[HSE06 ΔSCF on r²SCAN geometries] amorphous In-Ga-Zn-O (In:Ga:Zn = 2:3:1), O atom (neighbours Ga at 1.93 Å (which has 5 O), Zn at 1.98 Å (4 O), In at 2.14 Å (6 O); 3.54 Å from the defect) at an O vacancy with one H 2.0 Å away (charge -1; as H on metal; the missing O was bonded to 1 In and 2 Ga; the metals nearest to the vacant site are In at 1.5 Å, Ga at 2.0 Å, Ga at 2.6 Å, Zn at 3.3 Å and Ga at 3.4 Å) (remark: not checked against measurements; a learned potential made the glass; it may ionize in a larger cell; metals trap two of the electrons, and in HSE06 such forms are almost never as stable as charge +1; without the cell's charged background, about 0.2 eV higher per unit of positive charge): core-electron binding energy shift ΔCEBE of O 1s from the O mean in the defect-free film = -0.25 eV
[PBEsol ΔSCF on HSE06 geometries] SiO2 on relaxed Si0.25Ge0.75(001), O atom (bonded to 2 Si at 1.62 Å with an angle of 124°; 3.3 Å from the defect's centre; 2.2 Å into the amorphous SiO2 from the interface) at a Ge dangling bond (backed by two Si and one Ge) with added F (charge 0; 0.6 Å into the Si0.25Ge0.75 from the interface) in a stack (remark: atoms' shifts narrowly missed their lab check; one small model of the interface; the alloy is an ordered stand-in): O 1s chemical shift relative to the same atom in the absence of the defect = -0.20 eV, ΔE_B^initial(O 1s) vs. the same atom without the defect = -0.31 eV, contribution of final-state screening to the oxygen 1s XPS shift compared with the same atom without the defect = 0.11 eV
[r²SCAN ΔSCF on r²SCAN+rVV10 geometries] chlorine-passivated monoclinic HfO₂(-111), 2.3 terminal + 6.9 bridging Cl per nm², O atom (bonded to C, and to Hf of the surface) of intact adsorbed HCOOH, θ = 0.76 nm⁻² (remark: not checked against measurements): O 1s XPS chemical shift referenced to the O atom bonded to C in the free HCOOH molecule = 0.08 eV, O 1s binding-energy shift excluding final-state relaxation, relative to O bound to C in gaseous HCOOH = 2.03 eV, final-state contribution to the O 1s core-level shift relative to O bonded to C in gas-phase HCOOH = -1.95 eV
[PBEsol ΔSCF on HSE06 geometries] a-HfO₂/a-In₃GaZn₂O₈ stack, O atom (bonded to 1 H at 0.96 Å and 3 Hf at 2.12 to 2.73 Å; bonded to the added H; 1.6 Å into the amorphous HfO2 from the interface) at interstitial H (charge +1; 0.7 Å into the amorphous HfO2 from the interface) in a stack (remark: atoms' shifts narrowly missed their lab check; one small model of the interface): O 1s chemical shift relative to the same atom in the absence of the defect = 2.15 eV, ΔE_B^initial(O 1s) vs. the same atom without the defect = 1.38 eV, contribution of final-state screening to the oxygen 1s XPS shift compared with the same atom without the defect = 0.77 eV
[HSE06 ΔSCF on r²SCAN geometries] c-In₂O₃, indium-site magnesium neighboring indium-site hafnium, charge 0, on the In site with 6 O at 2.13 to 2.23 Å and the In site with 6 O at 2.18 Å, atom: O with 1 Hf at 2.12 Å, 2 In at 2.13 to 2.21 Å and 1 Mg at 2.20 Å, 2.1 Å from the defect (remark: such values missed their lab check): ΔE_B(O 1s) relative to the perfect crystal = -0.07 eV
[r²SCAN ΔSCF] amorphous In-Ga-Zn oxide (In:Ga:Zn = 3:2:1), O atom (neighbours In at 2.01 Å (which has 5 O), In at 2.11 Å (5 O), In at 2.19 Å (5 O); 2.63 Å from the defect) at an O vacancy (charge +2; the missing O was bonded to 3 In and 1 Ga; nearest metals In at 2.3 Å, In at 2.4 Å, Ga at 2.4 Å, In at 2.5 Å and Ga at 3.7 Å) (remark: not checked against measurements; a learned potential made the glass; without the cell's charged background, about 0.2 eV higher per unit of positive charge): core-electron binding energy shift ΔCEBE of O 1s from the O mean in the defect-free film = 0.29 eV
[r²SCAN ΔSCF on r²SCAN+rVV10 geometries] (0001)-oriented β-Si₃N₄ with surface concentrations of 6.0 × 10¹⁴ NH₂/cm² and 6.0 × 10¹⁴ NH/cm², O atom (in C2CoNO3; bonded to C; one of 2 alike) of the adsorbed product of the step Co(CO)3(NO) → Co(CO)2(NO)* + CO, θ = 0.67 nm⁻² (remark: not checked against measurements; the product may have lower forms; less sure, as electrons probably drifted into a level that the hole pulls down): O 1s XPS chemical shift referenced to the O atom bonded to C in the free Co(CO)₃(NO) molecule = -2.79 eV, final-state contribution to the O 1s core-level shift relative to O bonded to C in gas-phase Co(CO)₃(NO) = -1.04 eV
[HSE06 ΔSCF on r²SCAN geometries] InGaZnO₄ quenched into the amorphous state at 3 K ps⁻¹, O atom (of a hydroxyl; neighbours Zn at 2.10 Å (which has 4 O), In at 2.17 Å (5 O), In at 2.65 Å (6 O); H at 0.974 Å; 0.97 Å from the defect) at interstitial H (charge +1; as a hydroxyl; nearest metals Ga at 2.4 Å, Zn at 2.5 Å, In at 2.6 Å, In at 3.1 Å and Zn at 3.1 Å) (remark: a learned potential made the glass; without the cell's charged background, about 0.2 eV higher per unit of positive charge): core-electron binding energy shift ΔCEBE of O 1s from the O mean in the defect-free film = 1.57 eV
[r²SCAN ΔSCF] amorphous In-Zn oxide (In:Zn = 1:1), O atom (neighbours Zn at 1.95 Å (which has 4 O), Zn at 1.96 Å (4 O), In at 2.10 Å (3 O), In at 2.51 Å (5 O); 2.86 Å from the defect) at an O vacancy (charge 0; the missing O was bonded to 1 In and 2 Zn; nearest metals In at 1.2 Å, Zn at 1.8 Å, Zn at 1.8 Å, In at 3.4 Å and Zn at 3.5 Å) (remark: not checked against measurements; a learned potential made the glass): core-electron binding energy shift ΔCEBE of O 1s from the O mean in the defect-free film = 0.03 eV
[HSE06 ΔSCF on r²SCAN geometries] amorphous In-Ga-Zn-O (In:Ga:Zn = 1:1:2), O atom (neighbours Ga at 1.84 Å (which has 4 O), Zn at 1.89 Å (4 O), In at 2.12 Å (5 O); 2.64 Å from the defect) at interstitial H (charge -1; as H on metal; nearest metals Zn at 1.7 Å, In at 2.0 Å, In at 2.8 Å, Zn at 3.1 Å and Ga at 3.4 Å) (remark: not checked against measurements; a learned potential made the glass; usually not the lowest form at this charge; without the cell's charged background, about 0.2 eV higher per unit of positive charge): core-electron binding energy shift ΔCEBE of O 1s from the O mean in the defect-free film = -0.42 eV
[r²SCAN ΔSCF on r²SCAN+rVV10 geometries] bare C54-TiSi2(001), O atom (bonded to C and Si, and to Ti of the surface; one of 2 alike) of intact adsorbed Si(OEt)4, coverage 0.64 per nm² (remark: not checked against measurements; the thin slab distorts; the surface is metastable, as it has a lower form): core-level O 1s binding-energy shift (relative to O bonded to C and Si in gaseous Si(OEt)4, after adding the adsorbate-free surface's work function) = -2.06 eV, initial-state part of the O 1s shift (relative to O bonded to C and Si in gaseous Si(OEt)4, after adding the adsorbate-free surface's work function) = 0.72 eV, final-state (screening) part of the O 1s shift (relative to O bonded to C and Si in gaseous Si(OEt)4, after adding the adsorbate-free surface's work function) = -2.78 eV
[LAK ΔSCF on r²SCAN geometries] amorphous In-Zn oxide (In:Zn = 5:1), O atom (neighbours In at 2.13 Å (which has 5 O), In at 2.16 Å (5 O), In at 2.28 Å (6 O), In at 2.38 Å (5 O); 2.61 Å from the defect) at interstitial H (charge -1; as H on metal; nearest metals In at 1.9 Å, In at 1.9 Å, In at 2.3 Å, In at 3.0 Å and Zn at 3.6 Å) (remark: not checked against measurements; a learned potential made the glass; usually not the lowest form at this charge; without the cell's charged background, about 0.2 eV higher per unit of positive charge): core-electron binding energy shift ΔCEBE of O 1s from the O mean in the defect-free film = -0.43 eV
[HSE06 ΔSCF on r²SCAN+rVV10 geometries] hydroxylated β-Ga₂O₃(010) surface with 5.8 terminal and 5.8 bridging OH groups per nm², O atom (in C4H10GaO3; bonded to H and O; donating an H bond to O) of the adsorbed product of the step O-GaEt2* + O3 → O-GaEt(CH2CH2-OOOH)* (earlier: GaEt3 binds at O-H and loses Et as C2H6), θ = 0.73 nm⁻² (remark: not checked against measurements; the product may have lower forms; less sure, as electrons probably drifted into a level that the hole pulls down): chemical shift ΔE_b of the oxygen 1s binding energy relative to oxygen bonded to oxygen in O₃ vapour = -3.20 eV
[LAK ΔSCF on r²SCAN geometries] amorphous In-Ga-Zn-O (In:Ga:Zn = 2:1:3), O atom (neighbours Ga at 1.82 Å (which has 4 O), Zn at 1.95 Å (5 O), Zn at 2.06 Å (4 O), In at 2.14 Å (6 O)), defect-free quenched configuration #5 (remark: not checked against measurements; a learned potential made the glass): core-electron binding energy shift ΔCEBE of O 1s from the O mean in the defect-free film = 0.26 eV
[LAK ΔSCF on r²SCAN geometries] Ga-Zn-O in the amorphous phase (Ga:Zn at. ratio 2:1), O atom (of a hydroxyl; neighbours Ga at 1.93 Å (which has 5 O), Zn at 2.08 Å (5 O), Zn at 2.16 Å (5 O); H at 0.973 Å; 0.97 Å from the defect) at interstitial H (charge +1; as a hydroxyl; nearest metals Zn at 2.4 Å, Ga at 2.4 Å, Ga at 2.5 Å, Zn at 2.6 Å and Ga at 2.7 Å) (remark: a learned potential made the glass; without the cell's charged background, about 0.2 eV higher per unit of positive charge): core-electron binding energy shift ΔCEBE of O 1s from the O mean in the defect-free film = 1.42 eV
[r²SCAN ΔSCF on r²SCAN+rVV10 geometries] clean Cu(100), O atom (bonded to H and O, and to Cu of the surface; one of 2 alike) of intact adsorbed H2O2, θ = 0.99 nm⁻² (remark: not checked against measurements; at best metastable, as a reacted form is lower): O 1s core-level shift relative to O bonded to H and O in gas-phase H₂O₂ (adsorbate-free surface's work function added) = -3.99 eV, initial-state part of the O 1s shift (relative to O bonded to H and O in gaseous H2O2, after adding the adsorbate-free surface's work function) = 1.87 eV, final-state (screening) part of the O 1s shift (relative to O bonded to H and O in gaseous H2O2, after adding the adsorbate-free surface's work function) = -5.86 eV